We ran LDA on the (100) facet of Rh-Co compound RhCo [C2/m] (16.6 Å film) (remark: doubtful: it includes the strain energy of another functional's geometry) and found that its surface energy is 2.76 J/m2.

When the Co-Cu compound CoCu$_{3}$ [Pmmm] is calculated with GGA-PBEsol, the density of states within about 0.2 eV of the Fermi level is 0.846 states/eV per atom, the mean Fermi velocity is 3.052 10⁵ m/s, the spin polarisation near the Fermi level is -62.85 % and the largest spin moment on one atom is 1.463 μB.

When the neutral V$_\text{P}$ defect (next to 3 Al and 1 Ga) in Ga$_{2}$AlP$_{3}$ (gallium aluminum phosphide) [P3m1] (24-atom cell) is calculated with LDA (remark: doubtful: the moment doesn't fit the electron count, so bands are partly filled on this k-mesh), the net spin moment of the cell is 0.686 μB and the largest spin moment on one atom is 0.128 μB.

We ran r2SCAN+D4 on a free-standing 2D crystal of GaInSSe [R3m] (4 layers) (remark: doubtful) and found that its electron affinity is 3.89 eV.

We ran PBE+D3(BJ) on a sheet of 6R-PbI2 [R-3m] (1 layer) and found that its hole mass (harmonic mean over directions) is 1.139 m_e.

When a free-standing 2D crystal of yttrium oxide iodide (YOI) [P4/nmm] (1 layer) is calculated with PBE+D3(BJ), the formation energy is -2.91 eV/atom.

When a free-standing 2D crystal of SiGe$_{5}$P$_{6}$ is calculated with PET-OMAD-S (machine-learned potential), the formation energy is -0.01 eV/atom.

When the neutral W$_\text{Ge}$ defect in MoWGeSi$_{3}$ [Amm2] (36-atom cell) is calculated with GGA-PBE, the mean outward shift of the defect site's first shell of neighbours is -0.001 Å and the largest shift of a host atom is 0.044 Å.

We ran HSE06@PBE on the (100) surface of ZnO [P42/mnm] (5.6 Å film) and found that its ionization potential is 7.00 eV. When ZnO (P63mc) is measured, the ionisation energy is 8 eV (approximate).

When WSO2 [P4/mmm] is calculated with PET-OMAD-S (machine-learned potential) (remark: doubtful: the cell and its end members may not have kept one structure), the energy of mixing from WO3 and WS3 in the Pm-3m structure is 4.297 meV/atom.

When the (11$\bar{2}$0) facet of InGaTe$_{2}$ (indium gallium telluride) [R$\bar{3}$m] (6.4 Å film) is calculated with vdW-DF-cx, the density of states within about 0.2 eV of the Fermi level is 0.282 states/eV per atom.

We ran r²SCAN on Pb substituting for Al in C15 CaAl2 [Fd-3m] (1 in 32) and found that its density of states within about 0.4 eV of the Fermi level is 0.446 states/eV per atom.

When the 2H-aluminum monophosphide(10$\bar{1}$0) surface (6.7 Å film) is calculated with GGA-PBEsol, the electron affinity is 3.94 eV.

When the (111) surface of K [Im-3m] (7.6 Å film) is calculated with GGA-PBEsol, the work function is 2.20 eV. Experiment gives K (Im-3m) a work function of 2.2 eV (value at 0 K).

When the Lu-Sc-Os compound LuScOs$_{4}$ [P6$_{3}$mc] is calculated with PET-OMat-S (machine-learned potential), the transverse speed of sound in a polycrystal is 1.964 km/s and the elastic Debye temperature is 255.4 K.

When the (100) facet of Pb$_{2}$Be$_{2}$MgS$_{5}$ (lead beryllium magnesium sulfide) [C2/m] (6.4 Å film) is calculated with PET-OMAD-S (machine-learned potential), the surface energy is 0.12 J/m2.

We ran r2SCAN+rVV10 on a sheet of PtS2 [P-3m1] (2 layers) and found that its ionization potential is 5.77 eV.

We ran GGA-PBEsol on the neutral V$_\text{Cr}$ defect (site 1 of 2) in WCr$_{3}$O$_{8}$ (tungsten chromium oxide) [Cmmm] (24-atom cell, from the pure elements) and found that its formation energy is 4.89 eV.

When the Pb$_{5}$S$_{4}$Se(010) surface [Immm] (11.9 Å film) is calculated with GGA-PBEsol, the surface energy is 0.22 J/m2.

We ran r2SCAN+D3(BJ) on the neutral V$_\text{Sb}$ defect (site 1 of 3) in BiSb$_{3}$Se$_{6}$ [Cm] (30-atom cell) and found that its mean outward shift of the defect site's first shell of neighbours is 0.040 Å and its largest shift of a host atom is 0.320 Å.

When a free-standing 2D crystal of Fe$_{2}$CrInO$_{4}$Cl$_{4}$ is calculated with HSE03 (remark: not the ground state), the magnetic moment is 1.08 μB/atom.

When the (11$\bar{2}$0) facet of CdZnSe$_{2}$ (cadmium zinc selenide) [R3m] (8.4 Å film) is calculated with GGA-PBE, the mean distance to the nearest neighbour is 2.490 Å, the distance between the film's outermost nuclei is 7.016 Å and the shortest distance between two atoms is 2.420 Å.

When LaBa$_{2}$SbO$_{6}$ [C2/m] is calculated with PBE+D3(BJ), the lowest optical phonon at the zone centre (negative if imaginary) is 49.99 cm⁻¹.

When the neutral F$_\text{i}$ defect in LiLa$_{4}$CuO$_{8}$ (lithium lanthanum copper oxide) [Cmmm] (28-atom cell) is calculated with LDA, the largest shift of a host atom is 0.361 Å.

When Zn$_{4}$MgS$_{2}$O$_{3}$ [Cm] is calculated with GGA-PBEsol, the electron effective mass is 0.17 m_e.

We ran LDA on trilithium antimonide (Li$_{3}$Sb) [P6$_{3}$/mmc] and found that its lattice constant a is 4.565 Å, its lattice constant c is 8.115 Å, its density is 3.234 g/cm³, its mean distance to the nearest neighbour is 2.631 Å and its shortest distance between two atoms is 2.626 Å. Experiment gives it a = 4.71 Å (Na3As type, high-temperature phase) and a density of 2.98 g/cm³ (α, X-ray density).

When a sheet of InGa5Te6 [Cm] (1 layer) is calculated with r2SCAN+D4 (remark: doubtful: it includes the strain energy of another functional's geometry), the formation energy is -0.36 eV/atom.

We ran GGA-PBE on PbSi$_{5}$C$_{6}$ [P3m1] and found that its lattice constant a is 3.197 Å and its lattice constant c is 15.87 Å.

When the (11$\bar{2}$0) facet of In$_{3}$GaAlP$_{5}$ (indium gallium aluminum phosphide) [R3m] (4.0 Å film) is calculated with HSE03, the ionization potential is 5.93 eV.

We ran SevenNet-l3i5 (machine-learned potential) on CrNiTe$_{2}$ (chromium nickel telluride) [Imm2] and found that its volume is 20.2 Å³/atom.

We ran GGA-PBEsol on the (11$\bar{2}$0) facet of dimolybdenum nitride (Mo$_{2}$N) [R$\bar{3}$m] (4.4 Å film) (remark: doubtful: it includes the strain energy of another functional's geometry) and found that its surface energy is 3.00 J/m2.

When cadmium germanium nitride (CdGeN$_{2}$) [P3m1] is calculated with PW91, the density of states within about 0.2 eV of the Fermi level is 0.123 states/eV per atom.